Computed values

* CH3NH2 adsorbed on Si-terminated ZrSi2(021) (axes c < a < b): detailed balance with unit sticking on r2SCAN+rVV10//rev-vdW-DF2 (remark: the same calculation in rev-vdW-DF2 missed its lab check on binding energies) base-10 logarithm of the desorption rate constant in s⁻¹ at 200 °C 5.6, base-10 logarithm of the desorption rate constant in s⁻¹ at 300 °C 7.5, base-10 logarithm of the desorption rate constant in s⁻¹ at 400 °C 8.8
* polar orthorhombic (Pca21) HfO2 with Ga on 12.5% of the cation sites and Ta on 12.5% of the cation sites, stress-free, one quasi-random Hf24Ga4Ta4O64 cell, single domain, axis 1 the long one and 3 along the polarization as counted from fluorite: r2SCAN+rVV10 (remark: not checked against measurements) stiffness tensor element c44 82 GPa, stiffness tensor element c55 71 GPa, stiffness tensor element c66 110 GPa
* the gas-phase ion-pair formation e⁻ + C2H5F → CH2FCH2⁺ (rearranged) + H⁻ + e⁻, parent molecule: fluoroethane: PBE0-D3(BJ)//ωB97X-D3(BJ) (remark: not checked against measurements) 0 K thermochemical threshold energy 11.34 eV
* Σ41 (910)[001] symmetric tilt grain boundary in bcc W: PBEsol with spin–orbit coupling + Landauer transport (remark: the same calculation in r2SCAN missed its lab check) RA product 0.654 fΩ m², electron reflection coefficient R (mean) 34.8 %, area-normalised Landauer conductance, G/A 0.5321 ×10¹⁵ S/m²